Calculated properties

PBEsol gives MgSiN2 (space group P3m1) a mean atomic volume of 11 Å^3/atom.